Calculations on Rh2PdAl intermetallic (I4/mmm) with DFT (PBEsol) yield an electrical resistivity at 300 K of 41.4 micro-ohm cm.
Calculations on CoAlSi (F-43m) with r2SCAN meta-GGA yield an electrical resistivity at 300 K of 17.9 micro-ohm cm.
Calculations on YRhInAl4 intermetallic (P4/mmm) with r2SCAN meta-GGA yield an electrical resistivity at 300 K of 12.3 micro-ohm cm.
With DFT (PBEsol), we obtain for titanium aluminum nitride (Ti2AlN) (P63/mmc) an electrical resistivity at 300 K of 17.9 micro-ohm cm. In the lab, it shows a resistivity of 35.002 μΩ cm (MAX phase, polycrystal, conductivity of a pellet).
Calculations on Ru2PtAl3 intermetallic (Cmmm) with r2SCAN meta-GGA yield an electrical resistivity at 300 K of 4.0 micro-ohm cm.
Calculations on TiIr (Pnma) with DFT (PBEsol) yield an electrical resistivity at 300 K of 44.7 micro-ohm cm.
With r2SCAN meta-GGA, we obtain for ScHfN2 (R-3m) an electrical resistivity at 300 K of 10.9 micro-ohm cm.
With r2SCAN meta-GGA, we obtain for CaCu intermetallic (Pm-3m) (remark: doubtful: two programs disagree under PBEsol) an electrical resistivity at 300 K of 13.0 micro-ohm cm.